Calculated properties

Sr<sub>2</sub>Ag<sub>5</sub>Cd<sub>5</sub> (110) (space group Cmmm) / r²SCAN / specific surface energy 0.72 J/m^2